Simulation summary

NbOBr2 (space group C2), two-dimensional crystal, 2 layers | LDA | electron affinity 5.01 eV
zircon-type LuVO4, Sr(Lu), 1 in 6 | r²SCAN | lattice constant a 7.092 Å | lattice constant c 6.268 Å | mean distance from the doped site to its 8 nearest neighbours 2.470 Å | change in volume per atom 3.050 %
delafossite CuInO2 (space group R-3m), Rh(In), 1 in 7 | optB86b-vdW (remark: doubtful: it includes the strain energy of another functional's geometry) | substitution energy 1.94 eV
In3GaAl2AsP5 (space group Cm) | HSE06 | energy of mixing from In3GaAl2As6 and In3GaAl2P6 in the Cm structure 7.035 meV/atom
TiNbSi4 (space group C2/m), (110) surface, 10.2 Å film | rVV10 | work function 3.82 eV
Pt3Sn (space group P63/mmc), (10-10) surface, 9.8 Å film | r²SCAN+SOC | work function 4.69 eV
SnGeSi8 (space group P1) | HSE06 | calculated widest gap near the Fermi level 0.833 eV | calculated gap between filled and empty levels 0.833 eV
GdOs2Si2 (space group I4/mmm), Fe(Os), 1 in 10 | HSE06 | density of states within about 0.4 eV of the Fermi level 0.349 states/eV per atom | spin polarisation near the Fermi level -4.45 % | net spin moment of the cell 37.8 μB | largest spin moment on one atom 7.115 μB
Be2HgZnSe4 (space group Cm), (010) surface, 5.8 Å film | PBEsol | ionization potential 5.80 eV
MoSn4S10 (space group C2/m) | rVV10 | formation energy -0.50 eV/atom
Pd2Au8Ag, (110)-oriented slab, about 8 Å thick (on the ordered crystal's own axes) | PBEsol | lattice constant a 6.394 Å | lattice constant b 7.534 Å | mean distance to the nearest neighbour 2.763 Å | height between the outermost atoms 7.102 Å
hexagonal BN, two-dimensional crystal, 2 layers | rMGGAC | ionization potential 6.19 eV
HfMoSi (space group P-62m) | r²SCAN | lattice constant a 7.026 Å | lattice constant c 3.453 Å | density 10.21 g/cm³ | mean distance to the nearest neighbour 2.622 Å | mean distance from Hf to its 11 nearest neighbours 2.888 Å
AuSn5P4 (space group I4/mmm), (110) surface, 11.1 Å film | r²SCAN | density of states within about 0.2 eV of the Fermi level 0.387 states/eV per atom
BaC2 (space group C2/c) | PBEsol | calculated widest gap near the Fermi level 2.031 eV | calculated gap between filled and empty levels 2.031 eV
SnSi6C2Ge5 (space group P1), Sb(Ge) (site 1 of 5), 1 in 10 | HSEsol | density of states within about 0.4 eV of the Fermi level 0.103 states/eV per atom